Computed values

Task: estimate the PBEsol result for monoclinic La6AsP4Bi (C2/m).
Answer: density of states within about 0.4 eV of the Fermi level 0.242 states/eV per atom

Q: What does HSE06 give for trigonal NaBa3Ta2O9 (P-3m1) (+1.8% [1-100]/[11-20] shear strain)?
A: The density of states within about 0.4 eV of the Fermi level is 0.499 states/eV per atom, the energy relative to the unstrained cell is 0.796 meV/atom and the shear stress is 0.999 GPa.

Task: estimate the r2SCAN result for orthorhombic CaRuIn (Pnma).
Answer: density of states within about 0.4 eV of the Fermi level 0.814 states/eV per atom, shear modulus (Hill average) 24.38 GPa, Young's modulus (Hill average) 65.91 GPa, Poisson's ratio (Hill average) 0.352, longitudinal speed of sound in a polycrystal 4.061 km/s and transverse speed of sound in a polycrystal 1.942 km/s

Q: What does WC give for monoclinic Sr2CoIn2O6 (C2/m)?
A: The density of states within about 0.4 eV of the Fermi level is 0.261 states/eV per atom, the spin polarisation near the Fermi level is -87.02 % and the largest spin moment on one atom is 2.522 μB.

Q: What does r2SCAN give for VW3O8 (Immm)?
A: The density of states within about 0.4 eV of the Fermi level is 0.333 states/eV per atom, the spin polarisation near the Fermi level is -17.97 % and the largest spin moment on one atom is 1.560 μB.

Task: estimate the r2SCAN result for WFeIr6 (P4/mmm).
Answer: density of states within about 0.4 eV of the Fermi level 0.602 states/eV per atom, shear modulus (Hill average) 206.5 GPa, Young's modulus (Hill average) 515.4 GPa, largest spin moment on one atom 3.421 μB, Poisson's ratio (Hill average) 0.248 and longitudinal speed of sound in a polycrystal 5.494 km/s

Task: estimate the HSE06 result for IrNi3Co6Al2 (P3m1).
Answer: density of states within about 0.4 eV of the Fermi level 0.389 states/eV per atom, spin polarisation near the Fermi level -39.82 % and largest spin moment on one atom 2.193 μB

Q: What does r2SCAN give for orthorhombic Cu3SbTe4 (Pmm2) (Aem2 atomic arrangement)?
A: The density of states within about 0.4 eV of the Fermi level is 0.445 states/eV per atom.

Task: estimate the r2SCAN+rVV10 result for orthorhombic Ni6Pd2Sn3Sb (Pmm2) (+0.5% [001] uniaxial strain).
Answer: density of states within about 0.4 eV of the Fermi level 0.612 states/eV per atom, energy relative to the unstrained cell 0.191 meV/atom and uniaxial stress, positive in tension 0.720 GPa

Task: estimate the r2SCAN result for Sr4In3AuN4 (I4mm).
Answer: density of states within about 0.4 eV of the Fermi level 0.336 states/eV per atom

Task: estimate the r2SCAN result for tetragonal SrAg2AuGa4 (I4/mmm).
Answer: density of states within about 0.4 eV of the Fermi level 0.385 states/eV per atom

Task: estimate the r2SCAN result for MgAgZn2Se4 (Ama2).
Answer: density of states within about 0.4 eV of the Fermi level 0.390 states/eV per atom, shear modulus (Hill average) 14.56 GPa, Young's modulus (Hill average) 40.27 GPa, Poisson's ratio (Hill average) 0.383, longitudinal speed of sound in a polycrystal 3.946 km/s and transverse speed of sound in a polycrystal 1.721 km/s

Q: What does PBEsol give for tetragonal Cu2InO4 (I4_1/a) (remark: doubtful: the average over energy may be far from the value at the Fermi level itself, and can even change the other way)?
A: The density of states within about 0.4 eV of the Fermi level is 0.472 states/eV per atom.

Q: What does r2SCAN give for trigonal NaLiCuF6 (P-31c) (remark: doubtful: the average over energy may be far from the value at the Fermi level itself, and can even change the other way)?
A: The density of states within about 0.4 eV of the Fermi level is 0.314 states/eV per atom.

Q: What does optB88-vdW give for monoclinic Ru2CuAl6 (C2/m) (Immm atomic arrangement)?
A: The density of states within about 0.4 eV of the Fermi level is 0.473 states/eV per atom.

Q: What does HISS give for cubic palladium(II) bromide (Pa-3)?
A: The density of states within about 0.4 eV of the Fermi level is 0.496 states/eV per atom.